{"formula": "Ca2Sb3", "sg": "Pnna", "xc": "r2SCAN+rVV10", "ħω_p [eV]": 3.61, "Fermi velocity v_F (rms) [×10⁵ m/s]": 8.54, "interconnect figure of merit ρλ [×10⁻¹⁶ Ω m²]": 33.3, "ħω_p,min [eV]": 1.39, "Drude plasma energy (maximum over directions) [eV]": 4.34, "ρλ along the most favorable axis [×10⁻¹⁶ Ω m²]": 23.4}
{"formula": "Y3Ir4P4", "sg": "Immm", "xc": "DFT-r2SCAN", "ħω_p [eV]": 2.59, "Fermi velocity v_F (rms) [×10⁵ m/s]": 4.00, "interconnect figure of merit ρλ [×10⁻¹⁶ Ω m²]": 32.3, "ħω_p,min [eV]": 1.73, "Drude plasma energy (maximum over directions) [eV]": 3.13, "ρλ along the most favorable axis [×10⁻¹⁶ Ω m²]": 23.2}
{"formula": "Sc2HfCu4Ge4", "sg": "Immm", "xc": "DFT-r2SCAN", "ħω_p [eV]": 3.29, "Fermi velocity v_F (rms) [×10⁵ m/s]": 4.93, "interconnect figure of merit ρλ [×10⁻¹⁶ Ω m²]": 25.4, "ħω_p,min [eV]": 2.51, "Drude plasma energy (maximum over directions) [eV]": 3.68, "ρλ along the most favorable axis [×10⁻¹⁶ Ω m²]": 21.1}
{"formula": "Ba6PI3Br2", "sg": "C2/m", "xc": "r2SCAN+rVV10", "ħω_p [eV]": 2.85, "Fermi velocity v_F (rms) [×10⁵ m/s]": 4.96, "interconnect figure of merit ρλ [×10⁻¹⁶ Ω m²]": 31.6, "ħω_p,min [eV]": 2.68, "Drude plasma energy (maximum over directions) [eV]": 2.99, "ρλ along the most favorable axis [×10⁻¹⁶ Ω m²]": 29.5}
{"formula": "La8RuIr2Pt", "sg": "P2/m", "xc": "DFT-r2SCAN", "ħω_p [eV]": 2.47, "Fermi velocity v_F (rms) [×10⁵ m/s]": 3.09, "interconnect figure of merit ρλ [×10⁻¹⁶ Ω m²]": 26.6, "ħω_p,min [eV]": 2.37, "Drude plasma energy (maximum over directions) [eV]": 2.61, "ρλ along the most favorable axis [×10⁻¹⁶ Ω m²]": 24.4}
{"formula": "Sc3CuSn3", "sg": "C2/m", "xc": "DFT-r2SCAN", "ħω_p [eV]": 2.24, "Fermi velocity v_F (rms) [×10⁵ m/s]": 2.66, "interconnect figure of merit ρλ [×10⁻¹⁶ Ω m²]": 28.4, "ħω_p,min [eV]": 1.85, "Drude plasma energy (maximum over directions) [eV]": 2.63, "ρλ along the most favorable axis [×10⁻¹⁶ Ω m²]": 19.6}
{"formula": "ScHf3P4", "sg": "P2/c", "xc": "DFT-r2SCAN", "ħω_p [eV]": 5.04, "Fermi velocity v_F (rms) [×10⁵ m/s]": 6.97, "interconnect figure of merit ρλ [×10⁻¹⁶ Ω m²]": 14.6, "ħω_p,min [eV]": 4.47, "Drude plasma energy (maximum over directions) [eV]": 5.36, "ρλ along the most favorable axis [×10⁻¹⁶ Ω m²]": 13.3}
{"formula": "MgHf", "sg": "R-3m", "xc": "DFT-r2SCAN", "ħω_p [eV]": 3.82, "Fermi velocity v_F (rms) [×10⁵ m/s]": 4.94, "interconnect figure of merit ρλ [×10⁻¹⁶ Ω m²]": 18.5, "ħω_p,min [eV]": 2.77, "Drude plasma energy (maximum over directions) [eV]": 4.24, "ρλ along the most favorable axis [×10⁻¹⁶ Ω m²]": 15.3}
{"formula": "IrIn4S2", "sg": "C2/m", "xc": "r2SCAN+rVV10", "ħω_p [eV]": 2.67, "Fermi velocity v_F (rms) [×10⁵ m/s]": 6.66, "interconnect figure of merit ρλ [×10⁻¹⁶ Ω m²]": 48.3, "ħω_p,min [eV]": 1.07, "Drude plasma energy (maximum over directions) [eV]": 3.49, "ρλ along the most favorable axis [×10⁻¹⁶ Ω m²]": 32.3}
{"formula": "Sr3Pd2Au2Ge4", "sg": "Immm", "xc": "DFT-r2SCAN", "ħω_p [eV]": 4.00, "Fermi velocity v_F (rms) [×10⁵ m/s]": 5.06, "interconnect figure of merit ρλ [×10⁻¹⁶ Ω m²]": 16.7, "ħω_p,min [eV]": 3.69, "Drude plasma energy (maximum over directions) [eV]": 4.43, "ρλ along the most favorable axis [×10⁻¹⁶ Ω m²]": 14.2}
{"formula": "Ca4ScIn5", "sg": "P4/mmm", "xc": "DFT-r2SCAN", "ħω_p [eV]": 4.69, "Fermi velocity v_F (rms) [×10⁵ m/s]": 7.18, "interconnect figure of merit ρλ [×10⁻¹⁶ Ω m²]": 17.1, "ħω_p,min [eV]": 3.96, "Drude plasma energy (maximum over directions) [eV]": 5.02, "ρλ along the most favorable axis [×10⁻¹⁶ Ω m²]": 15.4}
{"formula": "NiCuAu6", "sg": "I4/mmm", "xc": "DFT-r2SCAN", "ħω_p [eV]": 6.52, "Fermi velocity v_F (rms) [×10⁵ m/s]": 7.97, "interconnect figure of merit ρλ [×10⁻¹⁶ Ω m²]": 9.61, "ħω_p,min [eV]": 6.15, "Drude plasma energy (maximum over directions) [eV]": 6.70, "ρλ along the most favorable axis [×10⁻¹⁶ Ω m²]": 9.40}